Computed values

Task: estimate the r2SCAN result for the (100) facet of MgNiIr$_5$CdB$_2$ in P2/m, no. 10 (slab: large).
Answer: *H$_2$O adsorption energy ΔE from r2SCAN -0.89 eV, *NH$_3$ adsorption energy ΔE from r2SCAN -1.38 eV and ΔE$_{ad}$(H$_2$O) − ΔE$_{ad}$(NH$_3$) from DFT with r²SCAN 0.49 eV

Q: What does r2SCAN give for the (210) facet of CoRhSi in Pnma, no. 62 (slab: large)?
A: The *H$_2$O adsorption energy ΔE from r2SCAN is -0.54 eV, the *NH$_3$ adsorption energy ΔE from r2SCAN is -0.91 eV and the ΔE$_{ad}$(H$_2$O) − ΔE$_{ad}$(NH$_3$) from DFT with r²SCAN is 0.37 eV.

Q: What does r2SCAN give for the (10$\bar{1}$1) facet of tungsten diboride in P$\bar{6}$m2, no. 187 (slab: large)?
A: The *H$_2$O adsorption energy ΔE from r2SCAN is -1.00 eV, the *NH$_3$ adsorption energy ΔE from r2SCAN is -1.46 eV and the ΔE$_{ad}$(H$_2$O) − ΔE$_{ad}$(NH$_3$) from DFT with r²SCAN is 0.46 eV.

Q: What does r2SCAN give for the (131) facet of FeCo$_3$B$_2$ in Fmm2, no. 42 (slab: large)?
A: The *H$_2$O adsorption energy ΔE from r2SCAN is -0.72 eV, the *NH$_3$ adsorption energy ΔE from r2SCAN is -1.11 eV and the ΔE$_{ad}$(H$_2$O) − ΔE$_{ad}$(NH$_3$) from DFT with r²SCAN is 0.39 eV.

Q: What does r2SCAN give for the (001) facet of α-molybdenum disilicide in I4/mmm, no. 139 (slab: large)?
A: The *H$_2$O adsorption energy ΔE from r2SCAN is -0.32 eV.

Task: estimate the r2SCAN result for the (110) facet of Cu$_6$InO$_8$ in Fm$\bar{3}$m, no. 225 (slab: large).
Answer: *H$_2$O adsorption energy ΔE from r2SCAN -1.28 eV, *NH$_3$ adsorption energy ΔE from r2SCAN -1.46 eV and ΔE$_{ad}$(H$_2$O) − ΔE$_{ad}$(NH$_3$) from DFT with r²SCAN 0.18 eV

Task: estimate the r2SCAN result for the (11-20) surface of W2Co3Si in P63/mmc (slab: large).
Answer: *H$_2$O adsorption energy ΔE from r2SCAN -0.86 eV, *NH$_3$ adsorption energy ΔE from r2SCAN -1.28 eV and ΔE$_{ad}$(H$_2$O) − ΔE$_{ad}$(NH$_3$) from DFT with r²SCAN 0.42 eV

Task: estimate the r2SCAN result for Ir$_2$Si in Fm$\bar{3}$m, no. 225 (slab: large) (remark: −0.66 eV on another face).
Answer: *H$_2$O adsorption energy ΔE from r2SCAN -0.44 eV

Q: What does r2SCAN give for the (01$\bar{1}$2) facet of Ir$_3$Ge$_2$ in P$\bar{3}$m1, no. 164 (slab: large)?
A: The *H$_2$O adsorption energy ΔE from r2SCAN is -0.35 eV, the *NH$_3$ adsorption energy ΔE from r2SCAN is -0.94 eV and the ΔE$_{ad}$(H$_2$O) − ΔE$_{ad}$(NH$_3$) from DFT with r²SCAN is 0.59 eV.

Q: What does r2SCAN give for the (110) facet of Mn$_7$Co$_{16}$OsSi$_8$ in Fm$\bar{3}$m, no. 225 (slab: large)?
A: The *H$_2$O adsorption energy ΔE from r2SCAN is -0.56 eV, the *NH$_3$ adsorption energy ΔE from r2SCAN is -1.11 eV and the ΔE$_{ad}$(H$_2$O) − ΔE$_{ad}$(NH$_3$) from DFT with r²SCAN is 0.55 eV.

Q: What does r2SCAN give for the (0001) facet of Ni$_{20}$Pt$_9$ in P$\bar{3}$, no. 147 (slab: large)?
A: The *H$_2$O adsorption energy ΔE from r2SCAN is -0.43 eV, the *NH$_3$ adsorption energy ΔE from r2SCAN is -1.21 eV and the ΔE$_{ad}$(H$_2$O) − ΔE$_{ad}$(NH$_3$) from DFT with r²SCAN is 0.78 eV.

Q: What does r2SCAN give for the (111) facet of CoPd in Cmcm, no. 63?
A: The *H$_2$O adsorption energy ΔE from r2SCAN is -0.61 eV, the *NH$_3$ adsorption energy ΔE from r2SCAN is -0.98 eV and the ΔE$_{ad}$(H$_2$O) − ΔE$_{ad}$(NH$_3$) from DFT with r²SCAN is 0.37 eV.

Task: estimate the r2SCAN result for the (112) facet of Pt$_5$Ag$_2$In in P4/mmm, no. 123 (slab: large).
Answer: *H$_2$O adsorption energy ΔE from r2SCAN -0.44 eV, *NH$_3$ adsorption energy ΔE from r2SCAN -0.85 eV and ΔE$_{ad}$(H$_2$O) − ΔE$_{ad}$(NH$_3$) from DFT with r²SCAN 0.41 eV

Task: estimate the r2SCAN result for Ir2CuB in Cmcm, No. 63 (slab: large).
Answer: *H$_2$O adsorption energy ΔE from r2SCAN -0.59 eV

Task: estimate the r2SCAN result for the (111) surface of L12 NiPt3 in Pm-3m.
Answer: *H$_2$O adsorption energy ΔE from r2SCAN -0.69 eV, *NH$_3$ adsorption energy ΔE from r2SCAN -1.13 eV and ΔE$_{ad}$(H$_2$O) − ΔE$_{ad}$(NH$_3$) from DFT with r²SCAN 0.44 eV

Task: estimate the r2SCAN result for the (110) facet of Ir$_2$AgSn in Fm$\bar{3}$m, no. 225 (slab: large).
Answer: *H$_2$O adsorption energy ΔE from r2SCAN -0.34 eV, *NH$_3$ adsorption energy ΔE from r2SCAN -0.95 eV and ΔE$_{ad}$(H$_2$O) − ΔE$_{ad}$(NH$_3$) from DFT with r²SCAN 0.60 eV

Task: estimate the r2SCAN result for the (010) facet of MgNiIr$_4$Zn$_2$ in Pmm2, no. 25 (slab: large).
Answer: *H$_2$O adsorption energy ΔE from r2SCAN -0.31 eV, *NH$_3$ adsorption energy ΔE from r2SCAN -0.84 eV and ΔE$_{ad}$(H$_2$O) − ΔE$_{ad}$(NH$_3$) from DFT with r²SCAN 0.53 eV

Task: estimate the r2SCAN result for the (111) facet of Co$_7$Ni in Fm$\bar{3}$m, no. 225 (slab: large).
Answer: *H$_2$O adsorption energy ΔE from r2SCAN -0.44 eV, *NH$_3$ adsorption energy ΔE from r2SCAN -0.85 eV and ΔE$_{ad}$(H$_2$O) − ΔE$_{ad}$(NH$_3$) from DFT with r²SCAN 0.41 eV

Task: estimate the r2SCAN result for the (001) facet of Cu$_6$PtO$_8$ in C2/m, no. 12 (slab: large).
Answer: *H$_2$O adsorption energy ΔE from r2SCAN -1.04 eV, *NH$_3$ adsorption energy ΔE from r2SCAN -1.71 eV and ΔE$_{ad}$(H$_2$O) − ΔE$_{ad}$(NH$_3$) from DFT with r²SCAN 0.67 eV

Task: estimate the r2SCAN result for the (100) surface of Co3Ni2Ir in Amm2 (slab: large).
Answer: *H$_2$O adsorption energy ΔE from r2SCAN -0.49 eV

Q: What does r2SCAN give for the (010) facet of MgNi$_2$O$_3$(O$_2$) in Cmcm, no. 63?
A: The *H$_2$O adsorption energy ΔE from r2SCAN is -0.90 eV, the *NH$_3$ adsorption energy ΔE from r2SCAN is -1.04 eV and the ΔE$_{ad}$(H$_2$O) − ΔE$_{ad}$(NH$_3$) from DFT with r²SCAN is 0.14 eV.

Q: What does r2SCAN give for the (001) surface of gamma-TiCu in P4/nmm (slab: large)?
A: The *H$_2$O adsorption energy ΔE from r2SCAN is -0.43 eV, the *NH$_3$ adsorption energy ΔE from r2SCAN is -0.66 eV and the ΔE$_{ad}$(H$_2$O) − ΔE$_{ad}$(NH$_3$) from DFT with r²SCAN is 0.23 eV.

Task: estimate the r2SCAN result for the (0001) facet of Co$_4$OsPt$_3$ in P$\bar{6}$m2, no. 187 (slab: large).
Answer: *H$_2$O adsorption energy ΔE from r2SCAN -0.80 eV, *NH$_3$ adsorption energy ΔE from r2SCAN -1.11 eV and ΔE$_{ad}$(H$_2$O) − ΔE$_{ad}$(NH$_3$) from DFT with r²SCAN 0.30 eV

Q: What does r2SCAN give for the (112) surface of Cu4O3 in I41/amd (slab: large)?
A: The *H$_2$O adsorption energy ΔE from r2SCAN is -1.39 eV, the *NH$_3$ adsorption energy ΔE from r2SCAN is -1.71 eV and the ΔE$_{ad}$(H$_2$O) − ΔE$_{ad}$(NH$_3$) from DFT with r²SCAN is 0.32 eV.

Q: What does r2SCAN give for the (100) facet of TiSi$_2$P$_2$SeS in Pnma, no. 62?
A: The *H$_2$O adsorption energy ΔE from r2SCAN is -0.09 eV.

Q: What does r2SCAN give for the (001) facet of Ni$_4$GeO$_6$ in Pmma, no. 51?
A: The *H$_2$O adsorption energy ΔE from r2SCAN is -0.79 eV.

Task: estimate the r2SCAN result for the (110) facet of Mn$_5$Co$_{24}$ in I$\bar{4}$3m, no. 217.
Answer: *H$_2$O adsorption energy ΔE from r2SCAN -0.68 eV, *NH$_3$ adsorption energy ΔE from r2SCAN -0.96 eV and ΔE$_{ad}$(H$_2$O) − ΔE$_{ad}$(NH$_3$) from DFT with r²SCAN 0.28 eV

Task: estimate the r2SCAN result for the (011) facet of Ni$_{25}$RhPd$_5$AuGe$_{30}$BAs in Pm, no. 6 (slab: large).
Answer: *H$_2$O adsorption energy ΔE from r2SCAN -0.41 eV, *NH$_3$ adsorption energy ΔE from r2SCAN -1.18 eV and ΔE$_{ad}$(H$_2$O) − ΔE$_{ad}$(NH$_3$) from DFT with r²SCAN 0.77 eV

Q: What does r2SCAN give for the (110) facet of CaCu$_4$Au$_3$O$_{12}$ in Im$\bar{3}$, no. 204 (slab: large)?
A: The *H$_2$O adsorption energy ΔE from r2SCAN is -0.90 eV, the *NH$_3$ adsorption energy ΔE from r2SCAN is -1.93 eV and the ΔE$_{ad}$(H$_2$O) − ΔE$_{ad}$(NH$_3$) from DFT with r²SCAN is 1.04 eV.

Q: What does r2SCAN give for the (0001) facet of gamma-molybdenum monocarbide (slab: large)?
A: The *H$_2$O adsorption energy ΔE from r2SCAN is -1.28 eV, the *NH$_3$ adsorption energy ΔE from r2SCAN is -1.68 eV and the ΔE$_{ad}$(H$_2$O) − ΔE$_{ad}$(NH$_3$) from DFT with r²SCAN is 0.41 eV.

Task: estimate the r2SCAN result for the (111) facet of OsPd$_{12}$Pt$_{12}$Cu$_7$ in Pm$\bar{3}$m, no. 221 (slab: large).
Answer: *H$_2$O adsorption energy ΔE from r2SCAN -0.84 eV, *NH$_3$ adsorption energy ΔE from r2SCAN -1.58 eV and ΔE$_{ad}$(H$_2$O) − ΔE$_{ad}$(NH$_3$) from DFT with r²SCAN 0.75 eV

Task: estimate the r2SCAN result for the (100) surface of Cu6NbO8 in I422.
Answer: *H$_2$O adsorption energy ΔE from r2SCAN -0.59 eV, *NH$_3$ adsorption energy ΔE from r2SCAN -0.91 eV and ΔE$_{ad}$(H$_2$O) − ΔE$_{ad}$(NH$_3$) from DFT with r²SCAN 0.32 eV